First-principles data

compound; space group; theory; result
PtTa₂W; P4/mmm, #123; DFT (LDA); "density of states within about 0.2 eV of the Fermi energy 0.786 states/eV per atom; average electron speed at the Fermi level 4.119 10⁵ m/s; G_Hill 88.25 GPa; Hill-averaged Young's modulus 239.5 GPa; C11 396.1 GPa; C12 184.0 GPa"
AuZr₄Ge; I422, #97; hybrid DFT (HSE06); lowest zone-centre optic mode frequency (negative when imaginary) 68.76 cm-1